Simulation summary

tetragonal W3S2 [I4/mmm], constrained to the Nb3S2 lattice / HSE03+SOC / density of states within about 0.2 eV of the Fermi level 0.749 states/eV per atom
SrCoSb [P63/mmc] / LDA (remark: doubtful) / density of states within about 0.2 eV of the Fermi level 1.106 states/eV per atom
AsGaSe2Te [R3m], at 8 GPa / r²SCAN+D3(BJ) / density of states within about 0.2 eV of the Fermi level 0.232 states/eV per atom
trigonal Y3TiSn2N2 [P3m1] / PBEsol / density of states within about 0.2 eV of the Fermi level 0.441 states/eV per atom / shear modulus (Hill average) 65.53 GPa / Young's modulus (Hill average) 163.9 GPa / elastic constant C11 188.4 GPa / elastic constant C12 67.85 GPa / elastic constant C13 65.32 GPa
tetragonal PbHgTe2 [P4/mmm] / BEEF-vdW / density of states within about 0.2 eV of the Fermi level 0.562 states/eV per atom
orthorhombic MgCd3Se3Te [Pmm2], -0.5% equibiaxial strain in (001) / PBEsol / density of states within about 0.2 eV of the Fermi level 0.202 states/eV per atom / energy relative to the unstrained cell 0.491 meV/atom / mean in-plane stress, positive in tension -0.570 GPa
rhombohedral Cd4S2SeTe [R3m] / r2SCAN / density of states within about 0.2 eV of the Fermi level 0.135 states/eV per atom
Li4Zn3 [I4/mmm], on the lattice of Ag4Zn3 / PBEsol / density of states within about 0.2 eV of the Fermi level 0.362 states/eV per atom
tetragonal FeCoAl2 [P4/mmm] / LDA / density of states within about 0.2 eV of the Fermi level 0.813 states/eV per atom / mean Fermi velocity 2.863 10⁵ m/s / spin polarisation near the Fermi level -41.37 % / largest spin moment on one atom 0.371 μB
hexagonal Mn2InN [P6_3/mmc] / PBEsol+SOC (remark: not the ground state) / density of states within about 0.2 eV of the Fermi level 0.876 states/eV per atom / largest spin moment on one atom 1.711 μB / largest orbital moment on one atom, in size 0.005 μB
cubic RhGe2 [Fm-3m] / AM05 / density of states within about 0.2 eV of the Fermi level 0.402 states/eV per atom / mean Fermi velocity 7.491 10⁵ m/s / shear modulus (Hill average) 20.59 GPa / Young's modulus (Hill average) 58.91 GPa / elastic constant C11 165.2 GPa / elastic constant C12 130.6 GPa
tetragonal La2Ir3GaSi4 [P-4m2], P = 1.5 GPa / HSE06 / density of states within about 0.2 eV of the Fermi level 0.399 states/eV per atom
tetragonal Ba3NiN2O [P4/mmm] / LDA / density of states within about 0.2 eV of the Fermi level 0.518 states/eV per atom / spin polarisation near the Fermi level 2.40 % / largest spin moment on one atom 0.637 μB
ZrTa4 [Fmmm] / rMS-RPBEl / density of states within about 0.2 eV of the Fermi level 1.455 states/eV per atom
tetragonal YAu2GaAl [P4/nmm] / LAK / density of states within about 0.2 eV of the Fermi level 0.433 states/eV per atom
trigonal Fe3Co2 [P-3m1], -3% equibiaxial strain in (0001) / PBEsol / density of states within about 0.2 eV of the Fermi level 0.683 states/eV per atom / spin polarisation near the Fermi level -46.02 % / largest spin moment on one atom 2.698 μB / energy relative to the unstrained cell 24.20 meV/atom / mean in-plane stress, positive in tension -10.53 GPa
monoclinic Y3Ni4Zn2 [C2/m], constrained to the Sc3Ni4Zn2 lattice / r2SCAN / density of states within about 0.2 eV of the Fermi level 0.464 states/eV per atom
tetragonal CSi7 [P-4m2], uniaxial strain ∥ [110]: +1.5% / PBEsol / density of states within about 0.2 eV of the Fermi level 0.058 states/eV per atom / energy relative to the unstrained cell 1.654 meV/atom / uniaxial stress, positive in tension 2.079 GPa
cubic NaAg3VTe4 [P-43m] / r2SCAN / density of states within about 0.2 eV of the Fermi level 0.343 states/eV per atom / spin polarisation near the Fermi level 93.25 % / largest spin moment on one atom 1.537 μB
α-Sr2VO4, -0.75% equibiaxial strain in (001) / PBEsol / density of states within about 0.2 eV of the Fermi level 0.296 states/eV per atom / spin polarisation near the Fermi level 81.81 % / largest spin moment on one atom 0.762 μB / energy relative to the unstrained cell 1.311 meV/atom / mean in-plane stress, positive in tension -2.284 GPa
tetragonal TiCo4Al3 [I4/mmm], P = 9 GPa / LAK / density of states within about 0.2 eV of the Fermi level 0.465 states/eV per atom / spin polarisation near the Fermi level 69.20 % / largest spin moment on one atom 0.548 μB
NbTa2Fe3 [P4/mmm] / WC / density of states within about 0.2 eV of the Fermi level 0.815 states/eV per atom / spin polarisation near the Fermi level 64.62 % / largest spin moment on one atom 1.198 μB
rhombohedral La2Co2Si [R-3m] / OFR2 / density of states within about 0.2 eV of the Fermi level 1.094 states/eV per atom
rhombohedral Zr5Si2C3 [R-3m] / PBEsol / density of states within about 0.2 eV of the Fermi level 0.295 states/eV per atom / shear modulus (Hill average) 115.8 GPa / Young's modulus (Hill average) 283.7 GPa / elastic constant C11 311.0 GPa / elastic constant C12 89.63 GPa / elastic constant C13 109.8 GPa